DFT results

At the PBE0-D3(BJ) on r2SCAN+rVV10 geometries level, the reaction Zr-O + NH3 → Zr-NH2 + H-O of one molecule with one Zr-O bond in ZrO$_{2}$ in the amorphous state (bond selected as typical, Zr–O distance 2.05 Å, first shell of 7 O for the attacked Zr and 3 Zr for the leaving O, Zr–O–Zr angles involving the bond 98°, 140°) (remark: the same calculation in r2SCAN+rVV10 missed its lab check on reaction energies; a learned potential made the glass; other bonds change too; the search is unsure in glasses with a metal; the attacked bond doesn't fully break; includes a lasting rearrangement of the glass) shows a reaction energy (from the free gas and the empty glass, negative if favourable) of 1.64 eV. At the PBE0-D3(BJ)//ωB97X-D3(BJ) level, the gas-phase ion-pair formation e⁻ + Hf(NEtMe)3 → Hf(NEtMe)2⁺ (rearranged) + NEtMe⁻ + e⁻ (remark: not checked against measurements) shows a thermochemical threshold energy at 0 K of 8.47 eV.